DFT results

Task: estimate the PET-OMat-S (machine-learned potential) result for NiAg2Al5 (space group R3m) (remark: without LO-TO splitting).
Answer: highest zone-center phonon frequency 340 cm-1

Q: What does r2SCAN-L give for substitutional Au on the Pd site (AuPd) in Ta3Pd2 (space group I4/mmm) (dopant: Au, 5.56%)?
A: The density of states within about 0.4 eV of the Fermi level is 0.717 states/eV per atom.

Task: estimate the DFT-PBEsol result for Ag4Zn2TiGeSe8 (space group C2).
Answer: energy of mixing from Ag2ZnGeSe4 and Ag2ZnTiSe4 in the I-4 structure -1.551 meV/atom

Q: What does EAM (force field) give for Ni3AgCu2Al8 (space group Pm) (remark: doubtful: it relaxed to a cell whose proportions differ from the given one's by over 8%)?
A: The bulk modulus is 100 GPa.

Q: What does hybrid DFT (HSE06) give for the (001) surface of SrRh2As2 (space group P21/c) (8.4 Å film) (remark: doubtful)?
A: The work function is 4.0 eV.

Q: What does DFT-PBEsol give for a (110) slab of Mg5Rh4In (space group P4/mmm) (4.4 Å thick layer)?
A: The density of states within about 0.2 eV of the Fermi level is 1.310 states/eV per atom.

Q: What does DFT (r2SCAN) give for neutral H in an interstitial position (H_i) in K2GeCl6 (space group I4/m) (cell size N_atoms = 36)?
A: The net spin moment of the cell is 1.001 μB and the largest spin moment on one atom is 0.277 μB.

Task: estimate the rVV10 result for a 2D form of CaTlI3 (space group P21/m) (3-layer).
Answer: electron affinity 3.0 eV

Task: estimate the DFT-PBEsol result for Al substituting for In (11-fold site) in ZrPtIn5 (space group P4/mmm) (1 in 20).
Answer: density of states within about 0.4 eV of the Fermi level 0.446 states/eV per atom

Q: What does DFT (r2SCAN) give for a neutral La-on-Ir antisite in SrLaIr (space group P3m1) (27-atom cell)?
A: The density of states within about 0.4 eV of the Fermi level is 0.694 states/eV per atom.

Task: estimate the MACE-MPA-0 (machine-learned potential) result for Cd5STeSe3 (space group Cm).
Answer: volume 24 Å³/atom

Q: What does HISS give for W substituting for U in Ba2UMnO6 (space group Fm-3m) (1 in 4)?
A: The theoretical gap between filled and empty levels is 2.107 eV, the net spin moment of the cell is 20 μB and the largest spin moment on one atom is 4.128 μB.